DFT results

With DFT (r2SCAN), we obtain for O at an interstitial site in amorphous In-Ga-Zn oxide (In:Ga:Zn = 1:3:2 at. ratio) (remark: a learned potential made the glass; not checked against measurements; it may sooner change its charge at most sites; a lower hop is often missed) a standard deviation over sites of the lowest single-hop barrier (charge 0, the O-O bond passes to another pair of O) of 0.23 eV.

With hybrid DFT (HSE06), we obtain for V_O in amorphous In-Sn-Zn-O (In:Sn:Zn = 3:1:2 at. ratio) (remark: a learned potential made the glass; not checked against measurements) a std. dev. over sites of the lowest single-hop barrier for the vacancy to move, charge +2 of 0.32 eV.

Calculations on interstitial Cl in amorphous In-Ga-Zn oxide (In:Ga:Zn = 2:1:1) with hybrid DFT (HSE06) (remark: a learned potential made the glass; not checked against measurements; a lower hop is often missed; one hop doesn't show how mobile it is; the sites that gave a value needn't be typical) yield a site-to-site standard deviation of the lowest single-hop migration barrier of Cl in charge state -1 of 0.51 eV.

Calculations on an O vacancy holding two H in amorphous In-Ga oxide (In:Ga = 1:5) with DD-PBE0 (remark: a learned potential made the glass; not checked against measurements) yield a between-site standard deviation of the minimum single-jump migration energy E_m for going from two H on metal atoms to one on metal and one in an OH group at charge 0 of 0.30 eV.

Calculations on the chlorine-on-oxygen substitutional defect in amorphous indium-gallium-zinc oxide (In:Ga:Zn molar ratio of 3:2:1) with DD-PBE0 (remark: a learned potential made the glass; not checked against measurements; a lower hop is often missed; one hop doesn't show how mobile it is; the sites that gave a value needn't be typical) yield a site-to-site standard deviation of the lowest single-hop migration barrier of Cl in charge state +1 of 1.15 eV.

Calculations on H at an interstitial site in amorphous In-W-Zn oxide (In:W:Zn = 3:1:2 at. ratio) with hybrid DFT (HSE06) (remark: a learned potential made the glass; not checked against measurements; in r2SCAN it would probably ionise first at some sites) yield a σ(E_a,min) over sites for a single metal-to-metal H hop, q = -1 of 0.34 eV.

Calculations on interstitial H in amorphous In-W oxide (In:W = 14:1) with DFT (r2SCAN) (remark: a learned potential made the glass; not checked against measurements; in r2SCAN it would probably ionise first at most sites) yield a σ(E_a,min) over sites for a single metal-to-metal H hop, q = -1 of 0.36 eV.

Calculations on an O vacancy in amorphous In-Zn oxide (In:Zn = 2:1) with HSE06 (relaxed in HSE06) (remark: a learned potential made the glass; not checked against measurements) yield a std. dev. over sites of the lowest single-hop barrier for the vacancy to move, charge +2 of 0.23 eV.